Simulation summary

| Crystal | Symmetry | Case | Theory | Remark | Result |
|---|---|---|---|---|---|
| magnesium cadmium mercury selenide (Mg2Cd2HgSe5) | R3m, #160 | on the lattice of Mg2Cd2HgS5 | DFT-PBEsol | - | electron effective mass m* 0.08 mₑ |
| AuBiIP | R3m, #160 | - | PET-OMat-S (machine-learned potential) | doubtful: it relaxed to a cell whose proportions differ from the given one's by over 8% | stiffness matrix element C44 11.45 GPa; VRH Poisson's ratio 0.292; polycrystalline P-wave velocity 2.084 km/s; polycrystalline shear wave velocity 1.129 km/s; Debye temperature from elastic constants 118.6 K |